When the gas-phase dissociative ionization e⁻ + SnMe3(tBu) → SnMe3⁺ + tBu + 2 e⁻ is calculated with ωB97M-V//ωB97X-D3(BJ) (remark: not checked against measurements), the thermodynamic energy threshold E_thr at 0 K is 8.89 eV.